First-principles data

When Sc2Pd3Sn in P-3m1, trigonal is calculated with DFT-r2SCAN, the E_f is -0.89 eV/atom. We ran DFT-r2SCAN on K2SnO3 in Pnma, orthorhombic and found that its E_f is -1.78 eV/atom. We ran r2SCAN+rVV10 on Li2InAlTe4 in C2, monoclinic and found that its E_f is -0.78 eV/atom. We ran r2SCAN+U on MgMnTi(PO4)3 in Cc, monoclinic and found that its E_f is -2.68 eV/atom. We ran DFT-HSE06 on LaScO3 in R-3c, rhombohedral and found that its E_f is -3.65 eV/atom. We ran DFT-r2SCAN on AgBe4Cd3Sn8P16 in I-4 and found that its E_f is -0.17 eV/atom. We ran DFT-r2SCAN on Ba4YCuW2O12 in P4/mmm and found that its E_f is -2.86 eV/atom. When CuRhSnS4 in P4122, tetragonal is calculated with DFT-HSE06, the E_f is -0.64 eV/atom.